crystal & symmetry & case & theory & remark & result \\
\hline
AlTlPo$_{2}$ & I4/mcm & (101) surface plane, 8.1 Å film & r²SCAN & - & specific surface energy 0.3 J/m^2 \\
MgZn$_{3}$Pt$_{6}$Si$_{2}$ (magnesium zinc platinum silicide) & R3m & - & r²SCAN & doubtful: the cell and its end members may not have kept one structure & E$_{mix}$ (ref. Mg$_{2}$Pt$_{3}$Si and Zn$_{2}$Pt$_{3}$Si, both R-3m) -5.616 meV per atom \\
GaAl2N2P & P1 & neutral Al vacancy (site 2 of 4), 24-atom cell & HISS & doubtful & M$_{tot}$ per cell 0.000 Bohr magnetons; maximum local spin moment 0.354 Bohr magnetons \\
Zn$_{3}$La$_{3}$Mg$_{6}$AsP$_{8}$ & P321 & far pair & HSE & - & shortest As···As pair distance d$_{min}$ 8.206 Å \\